| Formula | Case | Functional | Remark | Result |
|---|---|---|---|---|
| gas-phase reaction Sr(NEt2)2 → Sr(NHEt)(NEt2) + C2H4 | - | CCSD(T)//PBE0-D3(BJ) | not checked against measurements | reaction enthalpy ΔHr at T = 298 K 82.6 kJ/mol |
| gas-phase reaction MoOCl4 + C6H5OH → Mo(OC6H5)(OH)Cl4 | second reactant: a molecular model of a phenolic hydroxyl; surface modeled: an oxidised carbon mask, or a resist | ωB97M-V//ωB97X-D3(BJ) | not checked against measurements | enthalpy change of the reaction at 298 K 39.0 kJ/mol; ΔGr at 1 bar and 100 °C 103.5 kJ/mol; ΔGr at 1 bar and 200 °C 121.7 kJ/mol; ΔGr at 1 bar and 300 °C 139.8 kJ/mol; ΔGr at 1 bar and 400 °C 157.7 kJ/mol |